Calculated properties

alpha-GaN, $\mathrm{Ir_{Ga}}$, charge +1, spin 1/2, about Cs symmetry, nucleus: Ga with 4 N at 1.93 to 1.94 Å, 3.26 Å from the atom with the most spin, mean of 2 alike / hybrid DFT (HSE06) (remark: the isotropic part lacks core polarization) / smallest-magnitude principal value of the ⁶⁹Ga hyperfine tensor 16.5 MHz / intermediate-magnitude principal value of the ⁶⁹Ga hyperfine tensor 19.1 MHz / ⁶⁹Ga A-tensor eigenvalue of largest magnitude 28.8 MHz